Calculated properties

Task: estimate the DD-PBE0 on HSE06 geometries result for the point defect Ru_Al in wurtzite aluminium nitride (charge 0, spin 1/2, about C1 symmetry, nucleus: Al with 4 N at 1.88 to 1.89 Å, 3.15 Å from the atom with the most spin).
Answer: ²⁷Al quadrupolar coupling constant -1.71 MHz and integrated spin magnetization in the atom's Voronoi volume 0.007 electrons

Task: estimate the DD-PBE0 on HSE06 geometries result for the point defect Ta_i in alpha-aluminum(III) oxide (charge +1, spin 1, about S6 symmetry, nucleus: Al with 6 O at 1.79 to 2.23 Å, 2.3 Å from the atom with the most spin, mean of 2 alike).
Answer: ²⁷Al quadrupolar coupling constant -13.8 MHz and integrated spin magnetization in the atom's Voronoi volume 0.023 electrons